Simulation summary

## SrMg4Ga2 (Cmmm), (0 0 1) surface, terminated by SrMg2 over Mg2Ga2 and, on the other side, terminated by Mg2Ga2 over SrMg2
r²SCAN results
surface energy averaged over both terminations: 0.94 J/m2
mean direction-averaged surface stress (tensile positive): 0.2 N/m

## BiMn(AsO4)2 (Imm2), (0 1 1) surface, terminated by Mn over 2 O and, on the other side, terminated by Bi over 2 O
r²SCAN results
surface energy averaged over both terminations: 0.29 J/m2
mean direction-averaged surface stress (tensile positive): 0.9 N/m